First-principles data

Ca2ReO4(AsO4) (I-4, tetragonal) by r2SCAN -> total magnetic moment per atom 0.00 μB per atom
Fe5B6 (Cmmm, orthorhombic) by r2SCAN -> K_0 237 GPa
CaPtO2 (C2/m, monoclinic) by r2SCAN -> r2SCAN high-frequency relative permittivity 5.30
CdZnSi2P4 (I-4) by HSE06 -> lattice thermal conductivity along the most conductive direction at 300 K from the Boltzmann transport equation with HSE06 16.40 W m⁻¹ K⁻¹